Calculated properties

- Au3Cu5 [Cmmm], biaxially strained by -2.4% in the (001) plane: MACE-MPA-0 (machine-learned potential) strain energy 7.091 meV atom⁻¹, average in-plane stress (σ_xx + σ_yy)/2 (tensile > 0) -3.499 GPa
- BaWF6 [Fm-3m], -1% uniaxial strain along [001]: r²SCAN density ρ 3.858 g/cm3, avg. NN distance r_NN 2.035 Å, distance from barium to the closest atom in its first coordination shell 2.549 Å, longest Ba–X distance (X = first-shell neighbor) 2.595 Å, ⟨ε_⊥⟩ 0.083 %
- BiCuO2 [P63/mmc]: GGA-PBEsol (remark: doubtful) average ε_∞ 6.955, orientationally averaged refractive index in the long-wavelength limit 2.637
- BaAl2Te4 [P4/nbm]: LDA calculated energy gap 1.34 eV
- La2Ni2GeAs [P-6m2]: r²SCAN electronic density of states near the Fermi level (within about 0.2 eV) 0.596 states/eV per atom, direction-averaged Drude plasma frequency 2.869 eV, intraband plasma frequency ω_p (E ∥ ab) 3.472 eV, c-axis unscreened plasma energy 0.763 eV, mean ρ_0 × λ over crystal directions 25.38 10⁻¹⁶ Ω m², basal-plane ρλ 17.92 10⁻¹⁶ Ω m²
- L12 Ni3In, ε_[001] = +2.4%, uniaxial: GGA-PBEsol average volume per atom 12.6 Å3/atom
- Ca4LaYN4 [P2/m]: r²SCAN average distance from La to its 6 nearest neighbors 2.585 Å, average distance from Y to its 6 nearest neighbors 2.518 Å
- MgPbSSe [P4/mmm], constrained to the MgCdSSe lattice: r²SCAN (remark: without LO-TO splitting) ω_max(Γ) 252 cm⁻¹